Computed values

1. CaLaSe2 (#123): RPA@r2SCAN energy of formation -2.1 eV/atom
2. Y2TaNbO8 (I-4), 1 + 1 superlattice: HSE06 calculated band gap 5.5 eV
3. Hf2Zr2RuRh3 (#8), (2+2) SL: PBEsol density of states within about 0.4 eV of the Fermi level 0.493 states/eV per atom
4. Ba2Cu2BiAs (#164), (2+2) SL: rev-vdW-DF2 density of states within about 0.4 eV of the Fermi level 0.264 states/eV per atom